r2SCAN gives Y₂Pd₃AuSn₄ (space group P4̄m2) an intraband plasma frequency of 5.12 eV, a root-mean-square Fermi velocity of 7.58 ×10⁵ m/s, a resistivity–mean free path product (ρλ) of 14.6 ×10⁻¹⁶ Ω m², an ω_p,min of 4.85 eV, a maximum Drude plasma frequency of 5.25 eV and a ρλ along the most favorable axis of 13.7 ×10⁻¹⁶ Ω m².
r2SCAN gives YMg₃Co₈ (space group R3m) an intraband plasma frequency of 4.05 eV, a root-mean-square Fermi velocity of 3.33 ×10⁵ m/s, a resistivity–mean free path product (ρλ) of 12.8 ×10⁻¹⁶ Ω m², an ω_p,min of 3.41 eV, a maximum Drude plasma frequency of 4.34 eV and a ρλ along the most favorable axis of 11.2 ×10⁻¹⁶ Ω m².
r2SCAN+rVV10 predicts that AgTe4Se7 (space group Cm) has an intraband plasma frequency of 1.55 eV, a root-mean-square Fermi velocity of 2.73 ×10⁵ m/s, a resistivity–mean free path product (ρλ) of 61.7 ×10⁻¹⁶ Ω m², an ω_p,min of 1.06 eV, a maximum Drude plasma frequency of 1.93 eV and a ρλ along the most favorable axis of 42.0 ×10⁻¹⁶ Ω m².
r2SCAN+rVV10 gives Y₄AsPTe₂ (space group P2/m) an intraband plasma frequency of 3.82 eV, a root-mean-square Fermi velocity of 6.17 ×10⁵ m/s, a resistivity–mean free path product (ρλ) of 21.7 ×10⁻¹⁶ Ω m², an ω_p,min of 2.79 eV, a maximum Drude plasma frequency of 4.25 eV and a ρλ along the most favorable axis of 17.6 ×10⁻¹⁶ Ω m².
r2SCAN gives Co5Pd (space group Cmmm) an intraband plasma frequency of 6.74 eV, a root-mean-square Fermi velocity of 4.76 ×10⁵ m/s, a resistivity–mean free path product (ρλ) of 6.93 ×10⁻¹⁶ Ω m², an ω_p,min of 6.56 eV, a maximum Drude plasma frequency of 6.89 eV and a ρλ along the most favorable axis of 6.31 ×10⁻¹⁶ Ω m².
r2SCAN predicts that TmPdGe (space group Imm2) has an intraband plasma frequency of 3.10 eV, a root-mean-square Fermi velocity of 4.40 ×10⁵ m/s, a resistivity–mean free path product (ρλ) of 26.3 ×10⁻¹⁶ Ω m², an ω_p,min of 2.16 eV, a maximum Drude plasma frequency of 4.02 eV and a ρλ along the most favorable axis of 14.7 ×10⁻¹⁶ Ω m².
r2SCAN gives HfCo2Ga3 (space group P6/mmm) an intraband plasma frequency of 2.39 eV, a root-mean-square Fermi velocity of 3.05 ×10⁵ m/s, a resistivity–mean free path product (ρλ) of 31.3 ×10⁻¹⁶ Ω m², an ω_p,min of 1.67 eV, a maximum Drude plasma frequency of 3.39 eV and a ρλ along the most favorable axis of 18.3 ×10⁻¹⁶ Ω m².
r2SCAN predicts that Rh₂ZrAl (space group I4/mmm) has an intraband plasma frequency of 4.62 eV, a root-mean-square Fermi velocity of 6.63 ×10⁵ m/s, a resistivity–mean free path product (ρλ) of 15.6 ×10⁻¹⁶ Ω m², an ω_p,min of 1.84 eV, a maximum Drude plasma frequency of 7.57 eV and a ρλ along the most favorable axis of 6.00 ×10⁻¹⁶ Ω m².
r2SCAN predicts that Y₃PdAl₂ (space group P4/mmm) has an intraband plasma frequency of 3.39 eV, a root-mean-square Fermi velocity of 5.31 ×10⁵ m/s, a resistivity–mean free path product (ρλ) of 23.6 ×10⁻¹⁶ Ω m², an ω_p,min of 3.04 eV, a maximum Drude plasma frequency of 3.55 eV and a ρλ along the most favorable axis of 21.5 ×10⁻¹⁶ Ω m².
r2SCAN predicts that CaAu₂GaAl (space group P4/nmm) has an intraband plasma frequency of 5.35 eV, a root-mean-square Fermi velocity of 7.60 ×10⁵ m/s, a resistivity–mean free path product (ρλ) of 13.5 ×10⁻¹⁶ Ω m², an ω_p,min of 3.38 eV, a maximum Drude plasma frequency of 6.10 eV and a ρλ along the most favorable axis of 10.3 ×10⁻¹⁶ Ω m².
r2SCAN predicts that Nb3V3Ir2 (space group Pmm2) has an intraband plasma frequency of 3.88 eV, a root-mean-square Fermi velocity of 4.00 ×10⁵ m/s, a resistivity–mean free path product (ρλ) of 13.8 ×10⁻¹⁶ Ω m², an ω_p,min of 3.75 eV, a maximum Drude plasma frequency of 4.03 eV and a ρλ along the most favorable axis of 13.1 ×10⁻¹⁶ Ω m².
r2SCAN gives VCoRuAl (space group F4̄3m) an intraband plasma frequency of 2.84 eV, a root-mean-square Fermi velocity of 2.82 ×10⁵ m/s and a resistivity–mean free path product (ρλ) of 17.5 ×10⁻¹⁶ Ω m².
r2SCAN predicts that Sr₂Pd₁₂Cu₅ (space group R3̄m) has an intraband plasma frequency of 2.83 eV, a root-mean-square Fermi velocity of 2.83 ×10⁵ m/s, a resistivity–mean free path product (ρλ) of 20.7 ×10⁻¹⁶ Ω m², an ω_p,min of 2.75 eV, a maximum Drude plasma frequency of 2.99 eV and a ρλ along the most favorable axis of 18.1 ×10⁻¹⁶ Ω m².
r2SCAN predicts that NbFeCo (space group Imma) has an intraband plasma frequency of 3.50 eV, a root-mean-square Fermi velocity of 2.83 ×10⁵ m/s, a resistivity–mean free path product (ρλ) of 12.1 ×10⁻¹⁶ Ω m², an ω_p,min of 3.49 eV, a maximum Drude plasma frequency of 3.52 eV and a ρλ along the most favorable axis of 11.9 ×10⁻¹⁶ Ω m².
r2SCAN gives SrCu2P2 (space group P4/nmm) an intraband plasma frequency of 4.59 eV, a root-mean-square Fermi velocity of 6.33 ×10⁵ m/s, a resistivity–mean free path product (ρλ) of 15.8 ×10⁻¹⁶ Ω m², an ω_p,min of 2.40 eV, a maximum Drude plasma frequency of 5.35 eV and a ρλ along the most favorable axis of 11.7 ×10⁻¹⁶ Ω m².
r2SCAN gives Ta₄GeSi (space group P4/mcc) an intraband plasma frequency of 3.25 eV, a root-mean-square Fermi velocity of 3.44 ×10⁵ m/s, a resistivity–mean free path product (ρλ) of 17.5 ×10⁻¹⁶ Ω m², an ω_p,min of 3.01 eV, a maximum Drude plasma frequency of 3.68 eV and a ρλ along the most favorable axis of 14.7 ×10⁻¹⁶ Ω m².